Simulation summary

compound & space group & system & functional & remark & result \\
\hline
fragmentation of a C6 chain adsorbed on Al-terminated RuAl(100) into surface-bound CCCC and C2 & - & chain-C6: a chain of bare carbon atoms & rev-vdW-DF2 & not checked against measurements & reaction energy (each species adsorbed separately) 0.23 eV \\
wurtzite GaN & P63mc & Al on Ga's site next to a vacancy of Ga, charge -1, spin 1, about C1 symmetry, nucleus: N with 3 Ga at 1.86 to 1.87 Å, 3.47 Å from the atom with the most spin & r2SCAN on HSE06 geometries & - & quadrupole coupling eQVzz/h of ¹⁴N -1.41 MHz; net spin on the atom (in its Voronoi cell) 0.118 electrons \\
hexagonal YRhIn intermetallic & P-62m & cell and coordinates from the r²SCAN meta-GGA & r2SCAN+SOC + Boltzmann transport with a constant mean free path & the same calculation in r2SCAN missed its lab check; so anisotropic that a polycrystal's value can lie far from the mean & apparent carrier density from the size of the mean Hall coefficient at 295 K 4.08 ×10²² cm⁻³; Hall mobility at 295 K per nm of mean free path 0.794 cm²/(V s) \\
free-standing GeO$_{2}$(101) thin film (rutile, P42/mnm, 6 cation layers) & - & (2×1) surface cell of 46 Å², 1 H$_{2}$O adsorbed per side & r2SCAN on r2SCAN+rVV10 geometries & the same calculation in r2SCAN+rVV10 missed its lab check & surface energy (mean of both faces, relative to the crystal and free H2O at 0 K) 1.2 J/m²; energy change from the bare film (per H2O taken up, negative if favorable) -1.609 eV \\
rutile-type TiO$_{2}$ with 2 substitutional La on the Ti sublattice and 1 vacancy on the O sublattice per 8-formula-unit cell & - & coherent (110) epitaxy on SnO$_{2}$, most stable of the configurations tested, P1, ideal rutile setting with a ≤ b & DFT (LDA) & the same calculation in PBEsol on the r2SCAN+rVV10 structure missed its lab check; the rutile cell is probably only metastable; the rutile cell is partly reconstructed; for one orientation of the dopants & optical permittivity along a 5.02; optical permittivity along b 5.16; optical permittivity along c 5.42 \\
low-density non-crystalline SiO$_{2}$ & - & one H2O molecule, most stable site in a single supercell, center 2.45 Å from the nearest unperturbed host atom, shortest guest–host distance d(H–O) = 2.06 Å, static & r2SCAN+rVV10 & the glass is a bond-switching model & harmonic wavenumber of the guest with the glass held still (highest mode) 3700 cm-1; harmonic wavenumber of the guest with the glass held still (2nd highest mode) 3630 cm-1; harmonic wavenumber of the guest with the glass held still (3rd highest mode) 1630 cm-1; harmonic wavenumber of the guest with the glass held still (4th highest mode) 720 cm-1; harmonic wavenumber of the guest with the glass held still (5th highest mode) 650 cm-1; harmonic wavenumber of the guest with the glass held still (6th highest mode) 380 cm-1 \\
ruthenium self-diffusion along the symmetric [1-210] tilt grain boundary on the (10-11) plane in hcp Ru & - & - & RPBE & the same calculation in r2SCAN missed its lab check & activation energy including any defect formation (along [1-210]) 3.25 eV; activation energy including any defect formation (along [10-1-2]) 4.08 eV \\
a-In-Zn-O (cation ratio In:Zn = 1:1) & - & Zn atom (neighbours O at 1.95, 1.96, 2.05 and 2.18 Å; H at 1.83 Å; nearest metal Zn at 2.76 Å; 1.83 Å from the defect) at an O vacancy holding one H (charge -1; as H on metal; the missing O was bonded to 3 In and 1 Zn; nearest metals In at 1.7 Å, In at 2.3 Å, In at 2.5 Å, In at 2.5 Å and Zn at 3.5 Å) & HSE06 on r2SCAN geometries & such values missed their lab check; a learned potential made the glass; it may ionize in a larger cell; metals trap two of the electrons, and in HSE06 such forms are almost never as stable as charge +1 & quadrupole coupling C_Q of ⁶⁷Zn -11.5 MHz; field-gradient asymmetry η 0.80 \\
the aqueous cleavage of the Ge-N bond of Ge(OH)3-NHGeH3 (a cluster model of germanium oxynitride) by HF2⁻ & - & 3 further explicit waters, etchant at 1 mol/L, associative path & PBE0-D3(BJ)/SMD//B3LYP-D4 & this method missed its lab check & Gibbs energy of the reactant complex relative to the separated reactants (25 °C) 10.7 kJ/mol; Gibbs energy of the first transition state relative to the separated reactants (Ge-F forms, 25 °C) 27.4 kJ/mol; Gibbs energy of the first intermediate relative to the separated reactants (adduct, 25 °C) -16.0 kJ/mol; Gibbs energy of the second transition state relative to the separated reactants (Ge-F forms, 25 °C) 15.9 kJ/mol; Gibbs energy of the second intermediate relative to the separated reactants (adduct, 25 °C) -10.4 kJ/mol; Gibbs energy of the third transition state relative to the separated reactants (Ge-N breaks, 25 °C) 22.9 kJ/mol \\
am-Al$_{2}$O$_{3}$ with a surface OH concentration of 7.2 per nm² & - & Al atom (in C2H6Al; bonded to 2 C, and to 2 O of the surface) of reacted AlMe3 (split into C2H6Al (on O) and CH3 (on Al)), surface concentration Γ = 0.90 nm⁻² & r2SCAN+rVV10 & one small patch, and a learned potential made the glass; the surface is metastable, as it has a lower form; other products may be lower & shortest bond length Al-C 1.96 Å; longest bond length Al-C 1.97 Å; shortest bond length Al-O (to the surface) 1.89 Å; longest bond length Al-O (to the surface) 1.94 Å; height above the adsorbate-free surface's top heavy atom 0.0 Å \\
the gas-phase dissociative electron attachment e⁻ + Bi(OMe)2 → Bi(OMe) + OCH3⁻ & - & - & B2GP-PLYP-D3(BJ)//ωB97X-D3(BJ) & not checked against measurements & thermochemical threshold energy at 0 K 0.74 eV \\
Re3B & Cmcm & - & DFT-PBEsol & not checked against measurements; the lattice has imaginary phonons at 295 K in one or more functionals & product ρλ of resistivity and mean free path (constant mean free path, along a) 7.19 ×10⁻¹⁶ Ω m²; product ρλ of resistivity and mean free path (constant mean free path, along b) 15.1 ×10⁻¹⁶ Ω m²; product ρλ of resistivity and mean free path (constant mean free path, along c) 8.28 ×10⁻¹⁶ Ω m²; product ρλ of resistivity and mean free path (constant mean free path, averaged over directions) 9.20 ×10⁻¹⁶ Ω m² \\
clean Si(100) surface in the p(2×2) buckled-dimer reconstruction & - & etch step (*Si)2(*SiF)SiF → (*Si)2SiF2 + *Si (F moving from its neighbour; once the site has reacted with 1 F2), periodic surface cell, 1.18 nm² in area & HSE06-D3(BJ)//r2SCAN+rVV10 & not checked against measurements; other bonds change too & reaction energy (to the product, at the best site found) 1.47 eV \\
gaseous AlMe2(NSi2H6) & - & name: (disilylamido)dimethylaluminium & binary-encounter-Bethe (BEB) theory on Hartree-Fock orbitals with an ωB97M-V threshold & not checked against measurements & electron-impact ionization rate coefficient (Maxwellian electrons, kT = 2 eV) 3.7e-16 m³/s; electron-impact ionization rate coefficient (Maxwellian electrons, kT = 3 eV) 3.4e-15 m³/s; electron-impact ionization rate coefficient (Maxwellian electrons, kT = 5 eV) 2.4e-14 m³/s; electron-impact ionization rate coefficient (Maxwellian electrons, kT = 10 eV) 1.3e-13 m³/s \\
low-density amorphous structure of InGaZnO$_{4}$ at 4.75 grams per cubic centimetre & - & In atom (neighbours O at 2.06, 2.07, 2.12, 2.20 and 2.21 Å; nearest metal Ga at 2.92 Å; 2.49 Å from the defect) at an O vacancy holding two H (charge +1; as two H on metals; the missing O was bonded to 2 In and 1 Ga; nearest metals Ga at 1.7 Å, In at 2.0 Å, In at 2.4 Å, Ga at 3.3 Å and Zn at 3.9 Å) & HSE06 on r2SCAN geometries & a learned potential made the glass; the structure isn't a minimum in HSE06; this form is never the stable one in HSE06 & net s spin on the atom (in its PAW sphere) -0.004 electrons; net p spin on the atom (in its PAW sphere) -0.002 electrons; net d spin on the atom (in its PAW sphere) 0.004 electrons \\
a-Si$_{3}$N$_{4}$ surface bearing 4.3 NH$_{2}$ groups and 4.3 NH groups per nm² & - & reaction N-H* + HfI4 → N-HfI3* + HI at a full inhibitor layer of butanal (bound by butanal → C4H8O*; 0.9 per nm²), 1.16 nm² of surface per supercell & rev-vdW-DF2//r2SCAN+rVV10 & not checked against measurements; its edge-sharing tetrahedra may be unusually reactive; one patch of a glass that a learned potential made; other bonds change too; the slab has a lower form & reaction energy (from the separated reactants to the adsorbed products) -1.64 eV; reaction energy (from the separated reactants to the separated products) -0.77 eV \\
dissociation of adsorbed SiH into adsorbed H and Si on Si-terminated tetragonal MoSi$_{2}$(112) & - & - & RPBE//rev-vdW-DF2 & the surface itself rearranges; the saddle is mainly another motion than the bond's breaking & activation barrier from the adsorbed reactant 0.44 eV \\
Si$_{3}$N$_{4}$-covered Si(001) & - & N vacancy (charge 0; spin moment 1 μB; 3.3 Å into the amorphous Si3N4 from the interface; nearest its centre are Si at 1.5 Å, Si at 1.5 Å and Si at 1.8 Å) in a stack & PBEsol on HSE06 geometries & atoms' shifts narrowly missed their lab check; one small model of the interface & initial-state N 1s binding-energy shift caused by the defect (one atom 2.9 Å from the defect's centre) -0.03 eV; initial-state N 1s binding-energy shift caused by the defect (one atom 3.0 Å from the defect's centre, the 3rd highest in value of 3 sorts there) -0.20 eV; initial-state N 1s binding-energy shift caused by the defect (one atom 3.0 Å from the defect's centre, the 2nd highest in value of 3 sorts there) -0.07 eV; initial-state N 1s binding-energy shift caused by the defect (one atom 3.0 Å from the defect's centre, the highest in value of 3 sorts there) 0.02 eV; initial-state N 1s binding-energy shift caused by the defect (one atom 3.1 Å from the defect's centre) 0.21 eV; initial-state Si 2p binding-energy shift caused by the defect (one atom 3.4 Å from the defect's centre, the lower in value of 2 sorts there) 0.04 eV \\
gaseous Re(OH) & - & name: hydroxorhenium & ωB97M-V//ωB97X-D3(BJ) & - & Re 6s share of the orbital emptied by vertical ionization 80 %; Re 5d share of the orbital emptied by vertical ionization 18 %; root-mean-square radius of the orbital emptied by vertical ionization 1.8 Å \\
gaseous Ru(NMe2)⁺ & - & quintet, cation of: (dimethylamido)ruthenium & ωB97M-V//ωB97X-D3(BJ) & the triplet is spin-contaminated, so the true gap may differ much; a ground state's spin is unsure & electronic energy of the triplet relative to the quintet -0.07 eV \\
WO$_{2}$Cl* on W(110) & - & - & optB88-vdW//rev-vdW-DF2 & the same calculation in rev-vdW-DF2 missed its lab check on binding energies & harmonic free energy of adsorption at 10 Pa (200 °C) -3.80 eV; harmonic free energy of adsorption at 10 Pa (300 °C) -3.51 eV; harmonic free energy of adsorption at 10 Pa (400 °C) -3.21 eV \\
shorted capacitor of monoclinic (P21/c) ZrO2 (001) between Ti-ended TiN(111) electrodes & - & 8 cation planes thick, clamped to the polar phase's lattice, twofold axis a along the polar phase's long axis, rock-salt TiN strained to fit the film, abrupt single-domain model & PBEsol on r2SCAN+rVV10 geometries & not checked against measurements & energy relative to the same capacitor with a polar film -16 meV per formula unit; part of the energy relative to the polar capacitor that comes from the two interfaces and the field 0.28 J/m² \\
free-standing (111) slab of polar orthorhombic (Pca21) ZrO$_{2}$ with 5 cation layers & - & polar c axis, 46 Å² surface cell with 3 H$_{2}$O adsorbed per face and 1 H⁺ moved from the P+ face to the P− face & r2SCAN+rVV10 & not checked against measurements & mean bond length of OH bound to 2 cations (at the polarization's positive face) 2.21 Å; mean Bader charge of OH bound to 2 cations (at the polarization's positive face) -0.70 e; mean bond length of OH bound to 3 cations (at the polarization's positive face) 2.32 Å; mean Bader charge of OH bound to 3 cations (at the polarization's positive face) -0.71 e \\
SiH$_{2}$F* → SiHF* + H* on the Si-terminated NbSi$_{2}$(10-12) surface & - & - & rev-vdW-DF2 & further bonds break past the saddle & Si-H distance in the transition state (breaking bond) 2.08 Å; magnitude of the transition state's imaginary frequency (rigid slab) 487 cm-1; net Bader charge on the adsorbate in the transition state -0.64 e; zero-point correction to the forward barrier -0.12 eV \\